Task: estimate the mBEEF result for Ge2 Mo1 Si4 Ti2 (No. 21).
Answer: electronic DOS in a window of about ±0.2 eV centered on the Fermi energy 0.292 states/eV per atom

Task: estimate the LAK result for BaBiO3 (Pm-3m) (at 6 GPa).
Answer: electronic DOS in a window of about ±0.2 eV centered on the Fermi energy 0.146 states/eV per atom

Q: What does r²SCAN+rVV10 give for Zn₂SnC₂ (zinc tin carbide) (No. 44)?
A: The electronic DOS in a window of about ±0.2 eV centered on the Fermi energy is 0.276 states/eV per atom.

Task: estimate the GGA-PBEsol result for the Nb-Au compound Nb₈Au (No. 139) (biaxially strained by +1% in the (001) plane).
Answer: electronic DOS in a window of about ±0.2 eV centered on the Fermi energy 0.860 states/eV per atom, strain energy Es 2.933 meV/atom and mean in-plane normal stress in the tension-positive convention 2.672 GPa

Q: What does WC give for the Sr-In-Sn compound SrInSn₄ (No. 71)?
A: The electronic DOS in a window of about ±0.2 eV centered on the Fermi energy is 0.413 states/eV per atom.

Q: What does r2SCAN meta-GGA give for the Ba-Pd-Au-Ga compound BaPdAuGa (No. 160) (at the lattice parameters of BaPdCuGa)?
A: The electronic DOS in a window of about ±0.2 eV centered on the Fermi energy is 0.523 states/eV per atom, the average Fermi velocity is 5.934 10⁵ m/s, the G_Hill is 24.49 GPa, the E_VRH is 66.28 GPa, the elastic stiffness coefficient c11 is 124.4 GPa and the elastic stiffness coefficient c12 is 65.06 GPa.

Q: What does optB88-vdW give for the Fe-Ni-Ga compound Fe₄NiGa₂ (No. 166)?
A: The electronic DOS in a window of about ±0.2 eV centered on the Fermi energy is 0.455 states/eV per atom, the electron spin polarization in an energy window around EF is 10.68 % and the largest local spin magnetic moment μ_spin is 2.165 Bohr magnetons.

Task: estimate the r2SCAN meta-GGA result for the W-Mo-Co compound W₂Mo₅Co (No. 47).
Answer: electronic DOS in a window of about ±0.2 eV centered on the Fermi energy 0.575 states/eV per atom, electron spin polarization in an energy window around EF 11.81 % and largest local spin magnetic moment μ_spin 1.818 Bohr magnetons

Q: What does SCAN give for the Fe-Zn-Al compound FeZn₂Al₆ (No. 189)?
A: The electronic DOS in a window of about ±0.2 eV centered on the Fermi energy is 0.399 states/eV per atom.

Task: estimate the PBEsol+SOC result for the Ag-Pd-Ni-Ga compound AgPdNiGa (No. 47).
Answer: electronic DOS in a window of about ±0.2 eV centered on the Fermi energy 0.287 states/eV per atom

Task: estimate the HSE06 hybrid DFT result for Os4Pt5 (I4/mmm).
Answer: electronic DOS in a window of about ±0.2 eV centered on the Fermi energy 0.679 states/eV per atom

Q: What does GGA-PBEsol give for the Ni-Fe-Co compound Ni₈FeCo (No. 65) (remark: doubtful: the average over energy may be far from the value at the Fermi level itself, and can even change the other way)?
A: The electronic DOS in a window of about ±0.2 eV centered on the Fermi energy is 1.271 states/eV per atom.

Q: What does r²SCAN+rVV10 give for the Yb-Pt compound YbPt (No. 221) (biaxially strained by -1.2% in the (111) plane)?
A: The electronic DOS in a window of about ±0.2 eV centered on the Fermi energy is 0.199 states/eV per atom, the average Fermi velocity is 3.016 10⁵ m/s, the strain energy Es is 3.203 meV/atom and the mean in-plane normal stress in the tension-positive convention is -2.225 GPa.

Task: estimate the BEEF-vdW result for Ni3Au2Ga2 (R-3m).
Answer: electronic DOS in a window of about ±0.2 eV centered on the Fermi energy 0.568 states/eV per atom

Task: estimate the GGA-PBEsol result for rutile vanadium(IV) oxide (No. 136) (shear strain of +1.5% between the [001] and [100] directions).
Answer: electronic DOS in a window of about ±0.2 eV centered on the Fermi energy 0.508 states/eV per atom, electron spin polarization in an energy window around EF 82.53 %, largest local spin magnetic moment μ_spin 1.015 Bohr magnetons, strain energy Es 0.910 meV/atom and shear stress component 2.010 GPa

Q: What does TPSS give for Ti₃GaC (titanium gallium carbide) (No. 221)?
A: The electronic DOS in a window of about ±0.2 eV centered on the Fermi energy is 0.613 states/eV per atom.

Task: estimate the r2SCAN meta-GGA result for Pd2Al3 (P63/mmc).
Answer: electronic DOS in a window of about ±0.2 eV centered on the Fermi energy 0.391 states/eV per atom

Q: What does HLE17 give for TaCu (P4/mmm)?
A: The electronic DOS in a window of about ±0.2 eV centered on the Fermi energy is 0.985 states/eV per atom and the average Fermi velocity is 4.601 10⁵ m/s.

Task: estimate the GGA-PBEsol result for the Fe-Co-Pd compound FeCo₅Pd (No. 160).
Answer: electronic DOS in a window of about ±0.2 eV centered on the Fermi energy 1.070 states/eV per atom, electron spin polarization in an energy window around EF -65.21 % and largest local spin magnetic moment μ_spin 2.445 Bohr magnetons

Task: estimate the GGA-PBEsol result for Zn3SnSe2Te2 (P4/mmm).
Answer: electronic DOS in a window of about ±0.2 eV centered on the Fermi energy 0.263 states/eV per atom

Task: estimate the GGA-PBEsol result for Ga4NAs3 (Cm) (at 10 GPa).
Answer: electronic DOS in a window of about ±0.2 eV centered on the Fermi energy 0.055 states/eV per atom

Task: estimate the HSE06 hybrid DFT result for UGeSe (I4/mmm) (+1% uniaxial strain along [001]).
Answer: electronic DOS in a window of about ±0.2 eV centered on the Fermi energy 0.180 states/eV per atom, electron spin polarization in an energy window around EF 7.94 % and largest local spin magnetic moment μ_spin 1.947 Bohr magnetons
As measured, unstrained UGeSe (UGeTe type, I4/mmm) has an ordered moment of 0.3 μB (for U).

Q: What does GGA-PBEsol give for Li₂CaAg₂As₂ (lithium calcium silver arsenide) (No. 166) (-0.75% uniaxial strain parallel to [0001])?
A: The electronic DOS in a window of about ±0.2 eV centered on the Fermi energy is 0.129 states/eV per atom, the strain energy Es is 0.288 meV/atom and the uniaxial stress σ (positive in tension) is -0.625 GPa.

Q: What does HSE06 hybrid DFT give for C1 Ge2 Si1 (No. 166)?
A: The electronic DOS in a window of about ±0.2 eV centered on the Fermi energy is 0.111 states/eV per atom.